Computed values

r²SCAN+rVV10 with HSE06 band edges run on HfO₂(110) [Fm3̄m]/MgNb₂O₆(010) [Pbcn] heterostructure finished: ΔEv (HfO₂ relative to MgNb₂O₆) = 0.972 eV, ΔEc (HfO₂ relative to MgNb₂O₆) = 1.22 eV
r²SCAN+rVV10 run on Sm₂O₂Te(101) [I4/mmm]/MoSe₂(0001) [P6₃/mmc] interface finished: work of separation W_sep = 0.535 J m⁻², shortest nearest-neighbor distance across the interface = 3.09 angstrom, interfacial dipole shift = -1.82 eV
r²SCAN+rVV10 with HSE06 band edges run on In₂Si₂O₇(010) [C2/m]/MgCl₂(0001) [P3̄m1] heterostructure finished: ΔEv (In₂Si₂O₇ relative to MgCl₂) = 1.50 eV, ΔEc (In₂Si₂O₇ relative to MgCl₂) = -0.720 eV
r²SCAN+rVV10 run on P42/mnm CoGa3(111) on Fm-3m Cu(111) finished: work of separation W_sep = 2.42 J m⁻², shortest nearest-neighbor distance across the interface = 2.33 angstrom, contact potential difference V_CPD = -0.315 eV
r²SCAN+rVV10 run on W₅Si₃(100) [I4/mcm]/W(100) [Im3̄m] interface finished: work of separation W_sep = 3.69 J m⁻², shortest nearest-neighbor distance across the interface = 2.39 angstrom, contact potential difference V_CPD = 0.0867 eV
r²SCAN+rVV10 run on Ta₂Se(001) [P4/nmm]/CdTe(100) [F4̄3m] interface (remark: this method failed a lab check: work of separation) finished: work of separation W_sep = 0.387 J m⁻²
r²SCAN+rVV10 run on PtSi(101) [Pnma]/Co(101̄0) [P6₃/mmc] interface finished: work of separation W_sep = 3.95 J m⁻², shortest nearest-neighbor distance across the interface = 2.21 angstrom, contact potential difference V_CPD = 0.252 eV
r²SCAN+rVV10 run on La(0001) [P6₃/mmc]/CdF₂(111) [Fm3̄m] interface finished: shortest nearest-neighbor distance across the interface = 2.36 angstrom, interfacial dipole shift = -1.50 eV